LDA predicts that Ga4PAs3 (Amm2) has a hole mass (harmonic mean over directions) of 0.102 m_e.

r2SCAN predicts that BST 50/50 (P4/mmm, No. 123) (under biaxial strain of -1.5% in the (110) plane, other dimensions fixed) (remark: doubtful) has a hole mass (harmonic mean over directions) of 1.162 m_e.